DFT results

According to r2SCAN meta-GGA, Rb<sub>2</sub>GeTe<sub>3</sub>O<sub>12</sub> [#166] has a calculated band gap of 1.5 eV. At the DD-r2SCANH with spin-orbit coupling level, Cu<sub>2</sub>MgGeSe<sub>4</sub> [#82] shows a calculated band gap of 1.1 eV. At the HSE06+D3 level, VW<sub>7</sub>S<sub>16</sub> [#187] shows a calculated band gap of 0.0 eV. According to HSE06 hybrid DFT, Zn<sub>16</sub>AuSi<sub>15</sub>O<sub>48</sub> [#1] has a calculated band gap of 1.8 eV.